{"compound": "ZnSiCl6", "space_group": "P3", "method": "revTPSS", "remark": "doubtful: it includes the strain energy of another functional's geometry", "energy relative to the R-3 ordering [meV atom⁻¹]": 8.319}